Compound; Space group; Theory; Result
tetragonal CuPd₂F₆; P4₂/mnm, no. 136; r2SCAN+U; "3d orbital population per Cu atom (occupied states) 9.1; DOS-weighted average of E − E_VBM over occupied Cu 3d states -3.91 eV; 4d orbital population per Pd atom (occupied states) 8.3; DOS-weighted average of E − E_VBM over occupied Pd 4d states -1.95 eV; 2p orbital population per F atom (occupied states) 5.7; DOS-weighted average of E − E_VBM over occupied F 2p states -4.40 eV"
Y2AsO; R-3m; r2SCAN meta-GGA; "2p orbital population per O atom (occupied states) 4.9; centroid of the occupied O 2p PDOS (E_F = 0) -5.69 eV"
hexagonal La₃CuAg₂In₃; P6̄2m, no. 189; r2SCAN meta-GGA; "5d orbital population per La atom (occupied states) 2.2; centroid of the occupied La 5d PDOS (E_F = 0) -2.04 eV; 4f orbital population per La atom (occupied states) 0.2; centroid of the occupied La 4f PDOS (E_F = 0) -1.50 eV; 3d orbital population per Cu atom (occupied states) 9.7; centroid of the occupied Cu 3d PDOS (E_F = 0) -3.11 eV"
orthorhombic Mo₂O₃F; Cmcm, no. 63; r2SCAN+U; "4d orbital population per Mo atom (occupied states) 3.9; centroid of the occupied Mo 4d PDOS (E_F = 0) -4.09 eV; 2p orbital population per O atom (occupied states) 4.9; centroid of the occupied O 2p PDOS (E_F = 0) -4.82 eV; 2p orbital population per F atom (occupied states) 5.6; centroid of the occupied F 2p PDOS (E_F = 0) -7.83 eV"
orthorhombic BaCu₃In₃; Pmmn, no. 59; r2SCAN meta-GGA; "5p orbital population per Ba atom (occupied states) 5.9; centroid of the occupied Ba 5p PDOS (E_F = 0) -13.49 eV; 3d orbital population per Cu atom (occupied states) 9.8; centroid of the occupied Cu 3d PDOS (E_F = 0) -2.99 eV; 5s orbital population per In atom (occupied states) 1.3; centroid of the occupied In 5s PDOS (E_F = 0) -5.40 eV"
cubic LuIrZn₄; F4̄3m, no. 216; r2SCAN meta-GGA; "5d orbital population per Lu atom (occupied states) 3.0; DOS-weighted average of E − E_VBM over occupied Lu 5d states -3.29 eV; 4f orbital population per Lu atom (occupied states) 14; DOS-weighted average of E − E_VBM over occupied Lu 4f states -4.89 eV; 5d orbital population per Ir atom (occupied states) 8.3; DOS-weighted average of E − E_VBM over occupied Ir 5d states -2.65 eV"
tetragonal SrY₃In₄; P4/mmm, no. 123; r2SCAN meta-GGA; "4d orbital population per Y atom (occupied states) 2.1; centroid of the occupied Y 4d PDOS (E_F = 0) -1.94 eV; 5s orbital population per In atom (occupied states) 1.3; centroid of the occupied In 5s PDOS (E_F = 0) -5.68 eV; 5p orbital population per In atom (occupied states) 2.3; centroid of the occupied In 5p PDOS (E_F = 0) -1.95 eV"
orthorhombic Ba₂Zn₂Sn₃; Cmcm, no. 63; r2SCAN meta-GGA; "5p orbital population per Ba atom (occupied states) 6.0; centroid of the occupied Ba 5p PDOS (E_F = 0) -13.85 eV; 3d orbital population per Zn atom (occupied states) 10; centroid of the occupied Zn 3d PDOS (E_F = 0) -7.64 eV; 5s orbital population per Sn atom (occupied states) 1.6; centroid of the occupied Sn 5s PDOS (E_F = 0) -7.36 eV"
monoclinic PdRuO₄; P2₁/c, no. 14; r2SCAN meta-GGA; "4d orbital population per Pd atom (occupied states) 7.9; DOS-weighted average of E − E_VBM over occupied Pd 4d states -4.35 eV; 4d orbital population per Ru atom (occupied states) 5.8; DOS-weighted average of E − E_VBM over occupied Ru 4d states -3.50 eV; 2p orbital population per O atom (occupied states) 4.8; DOS-weighted average of E − E_VBM over occupied O 2p states -4.36 eV"
tetragonal CaAg₂AlS₄; I4̄2m, no. 121; r2SCAN meta-GGA; "4d orbital population per Ag atom (occupied states) 9.7; centroid of the occupied Ag 4d PDOS (E_F = 0) -4.05 eV; 3p orbital population per Al atom (occupied states) 1.7; 3p orbital population per S atom (occupied states) 4.9; centroid of the occupied S 3p PDOS (E_F = 0) -3.02 eV"
TaCrAl; Imma; r2SCAN meta-GGA; "5d orbital population per Ta atom (occupied states) 4.0; centroid of the occupied Ta 5d PDOS (E_F = 0) -1.80 eV; 3d orbital population per Cr atom (occupied states) 5.1; centroid of the occupied Cr 3d PDOS (E_F = 0) -2.05 eV; 3p orbital population per Al atom (occupied states) 2.4; centroid of the occupied Al 3p PDOS (E_F = 0) -3.33 eV"
tetragonal ordered SrMg₀.₈Zn₀.₂; P4/mmm, no. 123; r2SCAN meta-GGA; "3d orbital population per Zn atom (occupied states) 10; centroid of the occupied Zn 3d PDOS (E_F = 0) -7.11 eV"